HSE06 predicts that H interstitial near the o-Hf₀.₅Zr₀.₅O₂(100)/a-Al₂O₃ interface (0.9 Å into the orthorhombic Hf0.5Zr0.5O2 from interface 2, bonded to 1 O at charge +1, bonded to 1 Al + 1 Hf + 1 Zr at charge -1) (remark: one site in one model; a metastable level; the H stays a proton, with its electrons on the stack's own atoms; this method missed its lab check) has a thermodynamic transition level (+1/0) with respect to the valence band maximum of orthorhombic Hf₀.₅Zr₀.₅O₂ of 4.99 eV, a (+1/0) charge transition level relative to the o-Hf₀.₅Zr₀.₅O₂ CBM, measured downward of 0.57 eV, an Et − Ev (+1/0), a-Al₂O₃ of 4.50 eV, a separation between the amorphous Al₂O₃ conduction-band edge and the +1/0 trap level, EC − Et of 0.94 eV, a thermodynamic transition level (0/-1) with respect to the valence band maximum of orthorhombic Hf₀.₅Zr₀.₅O₂ of 2.47 eV and a (0/-1) charge transition level relative to the o-Hf₀.₅Zr₀.₅O₂ CBM, measured downward of 3.09 eV. r²SCAN predicts that a V_O–2H complex near the o-Hf₀.₅Zr₀.₅O₂(100)/a-SiO₂ interface (3.0 Å into the orthorhombic Hf0.5Zr0.5O2 from interface 1) (remark: one site in one model; a metastable level in HSE06; the passivant doesn't stay bonded at the defect; a nearby site is lower; a lower state of another sort isn't counted; its depth differs with its charge; the same calculation in HSE06 missed its lab check) has a thermodynamic transition level (+4/+3) with respect to the valence band maximum of orthorhombic Hf₀.₅Zr₀.₅O₂ of 2.68 eV.